Simulation summary

Q: What does DFT (r2SCAN) give for Hg3SeTe2 (I-4m2, No. 119)?
A: The theoretical E_g is 0.0 eV.

Task: estimate the hybrid DFT (HSE06) result for ZnScAlTe4 (I-4, No. 82).
Answer: theoretical E_g 2.3 eV

Task: estimate the DFT (PBEsol) result for Mn2Fe5Pt3 (P2/m) (remark: doubtful).
Answer: theoretical E_g 0.0 eV

Q: What does hybrid DFT (HSE06) give for Cd5Ir6Al (Immm, No. 71)?
A: The theoretical E_g is 0.0 eV.

Task: estimate the hybrid DFT (HSE06) result for LuAgOSe (P4/nmm, No. 129).
Answer: theoretical E_g 2.0 eV

Task: estimate the hybrid DFT (HSE06) result for hexagonal tungsten carbide (-3% [11-20] uniaxial strain).
Answer: theoretical E_g 0.0 eV
Experiment gives unstrained WC (P-6m2) a band gap of 0 eV (a metal, no gap).

Task: estimate the revTPSS result for K5PtAgO2 (P4/mmm, No. 123).
Answer: theoretical E_g 0.0 eV

Task: estimate the r2SCAN0 result for Rb2SiH6 (Fm-3m, No. 225) (biaxial ε_∥ = -1%, (111) plane).
Answer: theoretical E_g 4.2 eV